Simulation summary

Vac_Au[0] in Zn6Au3La2 [P31m, trigonal] (supercell size: 33 atoms, reference: pure elements) was studied in PBEsol, where its E_f equals 1.51 eV.
Within HSE06, Vac_N[0] (site 4 of 4) in AlInY2N4 [Pm, monoclinic] (supercell size: 32 atoms, reference: pure elements) (remark: doubtful: it includes the strain energy of another functional's geometry) is found to have an E_f of 2.17 eV.
A neutral Ge vacancy (site 3 of 3) in Sn2Ge3Se2Te3 [R3m] (40-atom cell, from the pure elements) was studied in SevenNet-l3i5 (machine-learned potential), where its E_f equals 0.09 eV.
Within HSE06, ZrHf3N2 [P-3m1, trigonal] is found to have an average DOS within approximately ±0.4 eV of the Fermi level of 0.479 states/eV per atom.
S_O in IrRb2O2F4 [C2/m, monoclinic] (1/8 substitution) was studied in PBEsol, where its substitution energy E_sub equals 1.97 eV.
A (110)-oriented film of TaZrC (roughly 9 angstroms thick, using the ordered phase's crystallographic axes, outermost carbon atoms replaced by silicon) was studied in HSE06, where its average DOS within approximately ±0.2 eV of the Fermi level equals 0.491 states/eV per atom.
Within MS0, the (100) surface of Cu2LiCsBr4 [I222, orthorhombic] (film thickness 9.8 Å) is found to have an E_vac − E_CBM of 2.54 eV.
Vac_P[0] (site 2 of 4) in Al4P3As [Amm2, orthorhombic] (32-atom simulation cell) was studied in B3PW91 (remark: doubtful: the cells may be in different spin or electronic states, so their differences needn't come from the stated change), where its calculated max. energy gap near E_F equals 1.219 eV, its cell spin magnetic moment equals 0.000 μB and its largest single-site spin moment (m_max) equals 0.000 μB.
Within HSE06+D3(BJ), a 2D slab of V2TiHfSe8 [C2/m, monoclinic] (1-layer) (remark: doubtful: this k-mesh is coarse for a metal) is found to have an electron work function of 5.92 eV.
Within LDA, a neutral Ag vacancy in Na2AgSbBr6 [R3] (40-atom cell, from the pure elements) (remark: doubtful: it includes the strain energy of another functional's geometry) is found to have an E_f of 0.73 eV.
Sn substituting for Ga (12-fold site) in AgGa6 [P4/mmm] (1 in 24) was studied in vdW-DF3-opt2, where its average DOS within approximately ±0.4 eV of the Fermi level equals 0.377 states/eV per atom.
Within PBEsol, Sn2VHfO8 [Immm, orthorhombic] is found to have a formation energy from the elements of -2.30 eV/atom.